Calculated properties

* gas-phase reaction e + MnOCl2 → MnOCl + Cl⁺ + 2e: B2GP-PLYP-D3(BJ)//ωB97X-D3(BJ) (remark: not checked against measurements; spin-contaminated) thermochemical threshold E_th(0 K) 15.17 eV
* Mo(OH)2⁺ + O + 2e⁻ channel in electron ionization of gaseous MoO(OH)2: CCSD(T)//ωB97X-D3(BJ) (remark: not checked against measurements; some of this molecule's thresholds have a large triples correction; a ground state's spin is unsure) thermochemical threshold E_th(0 K) 13.83 eV
* gas-phase dissociative ionization e⁻ + HfCp2(NH2) → HfCp(NH2)⁺ + Cp + 2 e⁻: B2GP-PLYP-D3(BJ)//ωB97X-D3(BJ) (remark: not checked against measurements) thermochemical threshold E_th(0 K) 10.75 eV
* gas-phase reaction e + ZnH(SiH3) → SiH3⁺ + ZnH + 2e: ωB97M-V//ωB97X-D3(BJ) (remark: not checked against measurements) thermochemical threshold E_th(0 K) 10.96 eV
* FeI(CO)⁺ + I + 2e⁻ channel in electron ionization of gaseous FeI2(CO): r2SCAN-D4//ωB97X-D3(BJ) (remark: not checked against measurements; includes a large, rough spin-orbit shift) thermochemical threshold E_th(0 K) 10.53 eV
* the gas-phase dissociative ionization e⁻ + SnMe3(OH) → SnMe3⁺ + OH + 2 e⁻: ωB97M-V//ωB97X-D3(BJ) (remark: not checked against measurements) thermochemical threshold E_th(0 K) 10.38 eV
* the gas-phase dissociative ionization e⁻ + Ga(allyl)Me → GaMe⁺ + allyl + 2 e⁻: PBE0-D3(BJ)//ωB97X-D3(BJ) (remark: not checked against measurements) thermochemical threshold E_th(0 K) 8.54 eV
* the gas-phase dissociative ionization e⁻ + MoCp(allyl) → MoCp + allyl⁺ + 2 e⁻: r2SCAN-D4//ωB97X-D3(BJ) (remark: not checked against measurements; a ground state's spin is unsure) thermochemical threshold E_th(0 K) 11.73 eV
* gas-phase dissociative ionization e⁻ + MoCl2(PMe3) → MoCl(PMe3) + Cl⁺ + 2 e⁻: PBE0-D3(BJ)//ωB97X-D3(BJ) (remark: not checked against measurements) thermochemical threshold E_th(0 K) 17.02 eV
* gas-phase reaction e + SO2F → SO2 + F⁺ + 2e: B2GP-PLYP-D3(BJ)//ωB97X-D3(BJ) (remark: not checked against measurements) thermochemical threshold E_th(0 K) 19.09 eV
* gas-phase dissociative electron attachment e⁻ + NEt2 → CH3CH2NCH2 + CH3⁻, parent molecule: diethylaminyl radical: ωB97M-V//ωB97X-D3(BJ) (remark: not checked against measurements) thermochemical threshold E_th(0 K) 0.98 eV
* the gas-phase dissociative ionization e⁻ + C2F2 → C2F⁺ + F + 2 e⁻, parent molecule: difluoroacetylene: PBE0-D3(BJ)//ωB97X-D3(BJ) thermochemical threshold E_th(0 K) 16.44 eV